With rev-vdW-DF2, we obtain for an ordered monolayer of the amine C4H11N (R-NH2 → RNH2*, R = butyl) on clean wurtzite ZnO(10-10) (surface density 3.98 molecules per nm², 2 in each cell) a number of gauche defects in the tails of 0 per cell, an avg. no. of bonds to substrate of 1 per molecule and an average length of the bonds between the molecule's nitrogen and surface zinc of 2.08 Å.